Simulation summary

With PBEsol, we obtain for the band of the bend of OH bonded to Hf and two La (the 4th highest in wavenumber of 4 such; one mode per cell) at the reacting site before the step O-HfCl3* + H2O → O-HfCl2(OH)* + HCl (earlier: HfCl4 binds at O-H and loses Cl as HCl) on hydroxylated hexagonal La₂O₃(0001) with 10.0 × 10¹⁴ OH per cm² (simulation cell of 1.2 nm²) (remark: not checked against measurements; one of several forms of this termination; less sure, as it couples to atoms that were held; rough, from few k-points) an infrared intensity (per cell, summed over both in-plane directions) of 120 km/mol.
Calculations on interstitial Mn in Ti3SiC2 (space group P63/mmc) with RPBE on r²SCAN geometries yield a magnetic moment of Mn of 1.08 μB.
Calculations on an H atom (neighbours Ga at 1.58 Å (which has 4 O), Ga at 2.15 Å (5 O); nearest O at 2.55 and 2.69 Å) at an O vacancy holding one H (charge +1; as H on metal; the missing O was bonded to 3 Ga; nearest metals Ga at 2.0 Å, Ga at 2.1 Å, Ga at 2.2 Å, In at 3.5 Å and In at 3.7 Å) in amorphous indium gallium oxide with an atomic In:Ga ratio of 1:5 with HSE06 on r²SCAN geometries (remark: such values missed their lab check, which had only other elements; a learned potential made the glass) yield a quadrupole coupling C_Q of ²H of 0.084 MHz and a field-gradient asymmetry η of 0.07.
With r²SCAN+rVV10, we obtain for one He atom in amorphous In2O3 (at one cell's lowest site, centred 2.6 Å from the nearest atom of the undisturbed glass, closest contact He to O 2.62 Å, at rest) (remark: a learned potential made the glass) a Bader charge of He of -0.03 e, a largest displacement of an atom of the glass of 0.04 Å and a strain energy of the glass of 0.01 eV.
Calculations on the reaction Mo((CH3)3CN)2(N(CH3)2)2(g) + 3 SiH2I2(g) → MoSi2(s) + 2 (CH3)3CNH2(g) + 2 CH3NCH2(g) + SiI2(g) + 4 HI(g) with ωB97M(2) with measured sublimation enthalpies and rev-vdW-DF2's formation energy of the solid (remark: the same calculation in ωB97M-V missed its lab check) yield a reaction enthalpy at 298 K of 2.53 eV.
With HSE06, we obtain for interstitial Au in ceria (CeO2) (space group Fm-3m) (remark: a further charge may be stable; a lower state may be missing; this method missed its lab check) a highest stable charge of 5 e and a lowest stable charge of 0.00 e.
Calculations on antipolar orthorhombic (Pbca) ZrO2 with Sr on 3.12% of the cation sites, compensating vacancies on 1.56% of the O sites and uncompensated vacancies on 3.12% of the O sites (stress-free, one quasi-random Zr31SrO61 cell) with HSE06 on r²SCAN+rVV10 geometries (remark: not checked against measurements) yield a highest filled level relative to the polar Pca21 phase's (aligned at the anions) of 0.38 eV and a lowest empty level relative to the polar Pca21 phase's (aligned at the anions) of 0.13 eV.
Calculations on a Zn atom (bonded to 5 O at 2.00 to 2.11 Å) in amorphous gallium zinc oxide with an atomic Ga:Zn ratio of 1:5 (quenched structure 3, no defects) with r2SCAN (remark: such values missed their lab check; a learned potential made the glass) yield a quadrupole coupling C_Q of ⁶⁷Zn of 10.7 MHz and a field-gradient asymmetry η of 0.54.
With RPBE//rev-vdW-DF2, we obtain for the reaction ZrCl4* + AlI3* → AlClI3* + ZrCl3* on Al-terminated D023-ZrAl3(110) (remark: a lower path, on which other bonds change too, may exist; a much lower path may exist; further bonds break past the saddle) an activation barrier from the separately adsorbed reactants of 2.22 eV.
With HISS, we obtain for an O vacancy with added H near the Al₂O₃/As-terminated In₀.₅Ga₀.₅As(001) interface (depth 1.8 Å into a-Al₂O₃ above interface 1, the upper In₀.₅Ga₀.₅As(001) face with As termination) (remark: one site in one model; not checked against measurements) a passivation reaction energy (negative if exothermic) exchanging atoms with H2 molecules (Fermi level at mid-gap of In0.5Ga0.5As) of -0.58 eV.
With B3LYP-D4/C-PCM, we obtain for HF₂⁻-driven scission of the Si–P bond of SiF₃–PH₂, a cluster model of P-doped silicon, in aqueous solution (3 extra explicit H2O, [etchant] = 1 M, associative pathway) (remark: this method missed its lab check; rough, as its top isn't a saddle) a Gibbs energy rise at 25 °C (between the two points that set ωB97M-V's barrier) of 33.1 kJ/mol.
With rev-vdW-DF2, we obtain for the reaction N2H4* → NH2NH* + H* on Ir(111) precovered with 7.8 CO per nm² (1.03 nm² cell) (remark: not checked against measurements; the layer rearranges into a higher form than its reference, and a lower one may exist) a reaction energy (each species adsorbed separately) of -0.02 eV.
With PBE0-D3(BJ)//ωB97X-D3(BJ), we obtain for the gas-phase ion-pair formation e⁻ + AsH2(hmds) → AsH2⁻ + hmds⁺ (rearranged) + e⁻ (hmds: bis(trimethylsilyl)amido) (remark: not checked against measurements) a thermochemical threshold energy at 0 K of 7.29 eV.
With r²SCAN ΔSCF on r²SCAN+rVV10 geometries, we obtain for a C atom (in C2H6N; bonded to 2 H and N, and to N of the surface) of reacted Sn(NMe2)4 (split into C4H12N2Sn (on Al and N), C2H6N (on Al and N) and C2H6N (on Al)) on pristine AlN(101̄0) (areal coverage of 0.59 per square nanometer) (remark: not checked against measurements; other products may be lower) a core-level C 1s binding-energy shift (relative to C bonded to 3 H and N in gaseous Sn(NMe2)4) of 0.74 eV, an initial-state part of the C 1s shift (relative to C bonded to 3 H and N in gaseous Sn(NMe2)4) of 2.36 eV and a final-state (screening) part of the C 1s shift (relative to C bonded to 3 H and N in gaseous Sn(NMe2)4) of -1.62 eV.
With LDA, we obtain for a bilayer of GaSe-type Ga2SSe (Se-Ga-Ga-S from the bottom) on GaS in AbbA AbbA stacking (sites lettered from the bottom, anions in capitals, strained to a common lattice) (remark: not checked against measurements) an energy relative to AbbA BccB stacking of 49.07 meV per unit cell, an interlayer spacing between the facing atomic planes of 3.779 Å and an electrostatic potential step (vacuum above minus below) of -228.7 mV.
Calculations on manganese substituting for yttrium in cubic Y₂O₃ (space group Ia3̄) (charge +1, spin 3/2, on the Y site with 6 O at a mean 2.28 Å, about S6 symmetry, nucleus: Mn with 6 O at 1.99 to 2.00 Å, part of the defect and with the most spin) with PBEsol on HSE06 geometries (remark: transition-metal guests' couplings missed their lab check; the orbital term is left out, and may be large) yield an isotropic ⁵⁵Mn hyperfine coupling a of -119 MHz and an axial ⁵⁵Mn hyperfine coupling b (A∥ = a + 2b) of 7.07 MHz.
Calculations on diffusion of oxygen-site sulfur via oxygen vacancies in MgO (path: the lowest for long-range travel, charge 0) with PBEsol (remark: not checked against measurements) yield a migration barrier of 4.39 eV.
Calculations on an ordered monolayer of the carboxylic acid C8H8O2 (R-COOH → RCOO* + ½ H2, R = benzyl) on clean TiN(100) (3.2 molecules per square nanometre, with 2 in the computational cell) with rev-vdW-DF2 (remark: this kind of calculation missed its lab check; such tilts were far too large) yield a mean tilt of the tails from the surface normal of 69.5 degrees.
With r²SCAN+rVV10 on rescaled rev-vdW-DF2 geometries, we obtain for subsurface interstitial S under the Si/Ti-terminated C54-TiSi2(131) surface (axes a < b < c, 1.4 S atoms/nm², most stable site 2.15 to 4.3 Å deep) (remark: the same calculation in rev-vdW-DF2 missed its lab check on pure metals; a host atom moved far off its site; metastable, as a structure with a displaced host atom lies over 1 eV lower) an absorption energy (S taken from gaseous H2S minus H2, negative if exothermic) of 2.80 eV and an energy relative to S on the surface of 5.20 eV.
Calculations on the reaction Y-O-H* + SiCl4 → Y-O-SiCl3* + HCl (next cycle's ligand exchange; following O-H* + YCp3 → O-Y(C5H5)2* + CpH and then O-Y(C5H5)2* + H2O → O-Y(C5H5)(OH)* + CpH and then O-Y(C5H5)(OH)* + H2O → O-Y(OH)2* + CpH; the grafted Y is bonded to three O and one OH of the surface) on (101)-oriented alpha-cristobalite SiO₂ with a silanol number of 4.9 OH/nm2 (all single silanols) (simulation cell of area 1.63 nm²) with transition-state theory on rev-vdW-DF2//r²SCAN+rVV10 (remark: r2SCAN+rVV10 missed its lab check on barriers; a barrierless path may exist; a higher saddle may lie on the way; a surface group had already gained or lost an atom, unlike in the equation; the starting fragment isn't quite the equation's) yield a log10 of the rate constant of crossing the barrier in s⁻¹ (from the adsorbed state, 400 °C) of 8.9.
Calculations on interstitial O near the interface of amorphous La2O3 on amorphous SiO2 (2.0 Å into the amorphous SiO2 from interface 1, bonded to 1 La + 1 O + 1 Si at charge 0, bonded to 2 Si at charge -2, Fermi level at the VBM of amorphous La2O3, against O2 molecules) with HSE06 (remark: one site in one model; includes a wider rearrangement of the stack; not checked against measurements) yield a formation energy (charge -2) of 3.23 eV.
With HSE06, we obtain for the rhodium interstitial in 4H-SiC (space group P6₃mc) (4H polytype, charge 0, spin 1/2, about C1 symmetry, nucleus: Rh with 4 C at 1.96 to 2.21 Å and 6 Si at 2.14 to 2.57 Å, part of the defect, 1.96 Å from the atom with the most spin) (remark: transition-metal guests' couplings missed their lab check; the orbital term is left out, and may be large) a principal ¹⁰³Rh hyperfine value (smallest in size) of 5.86 MHz, a principal ¹⁰³Rh hyperfine value (middle in size) of 20.3 MHz, a principal ¹⁰³Rh hyperfine value (largest in size) of 42.6 MHz and a core-polarization part of the isotropic ¹⁰³Rh hyperfine coupling of 5.50 MHz.
Calculations on one CO molecule on free-standing graphene with a six-atom hole (one ring) (in its physisorption well) with RPBE-D3(0) on r²SCAN+rVV10 geometries (remark: the molecule can also react with the sheet) yield a size of the largest atomic moment that opposes the main one (in its PAW sphere) of 0.52 μB and a size of the largest atomic moment (in its PAW sphere) of 0.52 μB.
With r²SCAN+rVV10, we obtain for a shorted capacitor of polar (Pca21) Hf0.5Zr0.5O2 (001) between Ti-ended TiN(111) electrodes (8 cation planes thick, ordered alloy, rock-salt TiN strained to fit the film, abrupt single-domain model, polarization counted from cubic fluorite, polarized from bottom to top, with one added H atom between cation planes 4 and 5 from the bottom, one per 79 Å², neutral cell) (remark: not checked against measurements; the film became distorted at an interface) a distance from the added H to the nearest O (after relaxation) of 0.97 Å and a distance from the added H to the nearest Hf (after relaxation) of 2.40 Å.